GeS4Se6Sn4 (P3m1, No. 156), +1.2% uniaxial strain along [0001] by HSE06+D3 → a-axis lattice constant 3.699 Å, cell parameter along the c axis 31.45 Å, volumetric mass density 5.122 g cm⁻³, average nearest-neighbor distance 2.602 Å, distance from selenium to the closest atom in its first coordination shell 2.570 Å, longest Se bond length in the first coordination shell 2.670 Å